DFT results

crystal; system; theory; remark; result
AlN(10-10), with one NH2 on each top Al and one H on each top N; "surface N atom (bonded to H and Al, and to Si of the adsorbate; accepting an H bond from N, donating an H bond to N; level with the adsorbate-free surface's top heavy atom) beside the adsorbed product of the step N-H* + SiH3(NiPr2) → N-SiH3* + HNiPr2, coverage 1.08 per nm²"; r²SCAN+rVV10; the product may have lower forms; "bond length N-H 1.02 Å; bond length N-Al 1.84 Å; bond length N-Si (to the adsorbate) 1.72 Å; hydrogen-bond length from H to its acceptor (accepted from N) 2.33 Å; hydrogen-bond length from H to its acceptor (donated to N) 2.21 Å"
bare Cu2O(111); "N atom (in C8H21N2Si; bonded to H, C and Si; donating an H bond to O) of reacted SiH2(NHtBu)2 (split into C8H21N2Si (on Cu and O) and OH (with O from the slab, with no bond to the surface)), coverage 0.81 per nm²"; r²SCAN+rVV10; "another termination may be more stable; the surface is metastable, as it has a lower form; includes a rearrangement of the slab; other products may be lower"; "bond length N-H 1.02 Å; bond length N-C 1.47 Å; bond length N-Si 1.70 Å; hydrogen-bond length from H to its acceptor (donated to O) 2.21 Å; height above the adsorbate-free surface's top heavy atom 2.0 Å"
pristine Al(111); "N atom (in H3N2; bonded to H and N, and to 2 Al of the surface) of the adsorbed product of the step N2H4 → NHNH2* + H* (N2H4 dissociates at a bond to H), coverage 0.91 per nm²"; r²SCAN+rVV10; the product may have lower forms; "bond length N-H 1.02 Å; bond length N-N 1.46 Å; shortest bond length N-Al (to the surface) 2.03 Å; longest bond length N-Al (to the surface) 2.04 Å; height above the adsorbate-free surface's top heavy atom 1.4 Å"
bare β-Ga2O3(010); "N atom (in NH2; bonded to 2 H, and to 2 Ga of the surface) of the adsorbed product of the step NH3 → NH2* + H* (NH3 dissociates at a bond to H), coverage 0.73 per nm²"; r²SCAN+rVV10; "the surface is metastable, as it has a lower form; the product may have lower forms"; "bond length N-H 1.02 Å; shortest bond length N-Ga (to the surface) 1.96 Å; longest bond length N-Ga (to the surface) 2.01 Å; height above the adsorbate-free surface's top heavy atom 1.2 Å"